{"compound": "Pd2V5Mo2N6", "space_group": "No. 156", "system": "(0001) surface", "method": "RPBE", "adsorption energy of H by RPBE [eV]": -0.17}
{"compound": "Pb2PoO6", "space_group": "No. 162", "method": "the study of doping limits (r²SCAN, against HSE06's band edges)", "n-type doping limit below the conduction-band bottom [eV]": 0.48}
{"compound": "Lu6Hf3N10", "space_group": "No. 36", "method": "r2SCAN", "density [g/cm³]": 11.75, "energy above competing phases [meV/atom]": 11, "cohesive energy [eV/atom]": 6.88}
{"compound": "metavanadic acid", "space_group": "No. 2", "method": "r²SCAN+U+rVV10", "energy of formation [eV/atom]": -1.9}
{"compound": "SrBi2O6", "space_group": "No. 162", "method": "G₀W₀@r²SCAN (with r²SCAN's spin-orbit coupling added)", "calculated excess of the least direct gap over the band gap by G0W0 with spin-orbit coupling [eV]": 0.21}
{"compound": "K2Cd3Te4", "space_group": "Pm", "measured": "K2Cd3Te4 (orthorhombic): density = 4.93 g/cm³ (193 K, X-ray density)", "method": "r²SCAN+rVV10", "density [g/cm³]": 4.92, "energy above competing phases [meV/atom]": 0, "cohesive energy [eV/atom]": 2.56}
{"compound": "LiMgOF", "space_group": "No. 62", "method": "r2SCAN", "energy of formation [eV/atom]": -2.9}
{"compound": "Cs2TiP4O13", "space_group": "P-1", "method": "HSE06", "net moment [μB/atom]": 0.0}